First-principles data

Ni2Sr (space group P-3m1) by r²SCAN+rVV10 => enthalpy of formation 0.00 eV/atom
KSc6Se3Te6 (space group P-31m) by r²SCAN+rVV10 => magnetic moment per atom 0.00 μ_B/atom
B2Ca2O5 (space group P-1) by r2SCAN meta-GGA => compression modulus 91 GPa
(01-12) eta-Hf3N2 surface by r2SCAN meta-GGA => γ_surf 2.47 J m⁻²